DFT results

Q: What does SevenNet-0 (machine-learned potential) give for RuNi2Pt3 [Amm2]?
A: The formation energy is 0.02 eV atom⁻¹.

Task: estimate the r2SCAN result for AgBaPdZn [R3m].
Answer: formation energy -0.42 eV atom⁻¹

Q: What does PBEsol give for Zr3TiCo4Ni4Zn4 [I-42m]?
A: The formation energy is -0.35 eV atom⁻¹.

Task: estimate the r²SCAN+D3(BJ) result for a sheet of Hf3ZrSeTe7 [Cm] (1 layer).
Answer: formation energy -0.97 eV atom⁻¹

Q: What does r²SCAN+SOC give for GeN3Ti4 [P63/mmc]?
A: The formation energy is -1.63 eV atom⁻¹.

Task: estimate the AM05 result for Cd4HgS4Se [Cm] (remark: doubtful: it includes the strain energy of another functional's geometry).
Answer: formation energy -0.51 eV atom⁻¹

Q: What does SevenNet-0 (machine-learned potential) give for SeTi2 [C2/m]?
A: The formation energy is -0.82 eV atom⁻¹.

Q: What does PBEsol give for Ge4Nb3TaZr2 [Pm]?
A: The formation energy is -0.64 eV atom⁻¹.

Task: estimate the MS-B86bl result for AgAl4Ti3 [P2/m] (remark: doubtful: it includes the strain energy of another functional's geometry).
Answer: formation energy -0.33 eV atom⁻¹

Task: estimate the TM result for Zn2SSe [I-42d].
Answer: formation energy -0.69 eV atom⁻¹

Q: What does OFR2 give for Fe4NiPt4 [I4/mmm] (remark: doubtful: it includes the strain energy of another functional's geometry)?
A: The formation energy is -0.13 eV atom⁻¹.

Q: What does HSE06 give for AlBa8Ga3Ir4 [R3m]?
A: The formation energy is -0.43 eV atom⁻¹.

Q: What does MS-PBEl give for S8Ti3V [Immm] (remark: doubtful: it includes the strain energy of another functional's geometry)?
A: The formation energy is -1.03 eV atom⁻¹.

Task: estimate the PBEsol result for ClCsF6 [R-3m].
Answer: formation energy -1.31 eV atom⁻¹

Q: What does r²SCAN+D3(BJ) give for Te2V3 [I4/mmm]?
A: The formation energy is -0.23 eV atom⁻¹.

Q: What does HSE06 give for Bi2Sc6Zn [P-62m] (remark: doubtful: it includes the strain energy of another functional's geometry)?
A: The formation energy is -0.52 eV atom⁻¹.

Experimentally, SiO2 (phase not stated) has a formation enthalpy of -910.9 kJ/mol (298 K).
Q: What does MS-PBEl give for keatite (SiO2) [P43212] (remark: doubtful: it includes the strain energy of another functional's geometry)?
A: The formation energy is -2.77 eV atom⁻¹.

Task: estimate the LDA result for H5KRb4 [R-3m] (remark: doubtful: it includes the strain energy of another functional's geometry).
Answer: formation energy -0.27 eV atom⁻¹

Task: estimate the HSE06 result for Mg4As3P5 [P1].
Answer: formation energy -0.41 eV atom⁻¹

Task: estimate the SevenNet-0 (machine-learned potential) result for Nb4PdTa5 [P4/mmm].
Answer: formation energy -0.10 eV atom⁻¹

Task: estimate the r2SCAN result for GeO3Sn [P21/c] (remark: doubtful: it includes the strain energy of another functional's geometry).
Answer: formation energy -1.58 eV atom⁻¹

Q: What does MACE-MPA-0 (machine-learned potential) give for Ni2PdSn4 [R-3m]?
A: The formation energy is -0.29 eV atom⁻¹.

Task: estimate the PET-OMAD-S (machine-learned potential) result for CuGaSn [R-3m].
Answer: formation energy -0.04 eV atom⁻¹

Task: estimate the r²SCAN+D3(BJ) result for Ge2Rh5Si [Pbam].
Answer: formation energy -0.61 eV atom⁻¹

Task: estimate the PBEsol result for Al2Ga2InP3Sb2 [C2].
Answer: formation energy -0.23 eV atom⁻¹

Q: What does r2SCAN give for Cs3K2RbS6 [Imm2]?
A: The formation energy is -1.10 eV atom⁻¹.

Task: estimate the PBEsol result for AuCaGa2Pd [P4/nmm].
Answer: formation energy -0.68 eV atom⁻¹

Task: estimate the LDA result for AlGaIn2S2SeTe [Pm].
Answer: formation energy -0.51 eV atom⁻¹

Task: estimate the PET-OMAD-S (machine-learned potential) result for K4Pt2Se3Te [Cm].
Answer: formation energy -0.85 eV atom⁻¹

Task: estimate the PBEsol result for Ga2Mg4N [I41/amd].
Answer: formation energy -0.40 eV atom⁻¹

Q: What does SevenNet-0 (machine-learned potential) give for Ba2O6SrTa [C2/m]?
A: The formation energy is -2.80 eV atom⁻¹.

Task: estimate the r2SCAN result for AlTa2W5 [Pm].
Answer: formation energy -0.02 eV atom⁻¹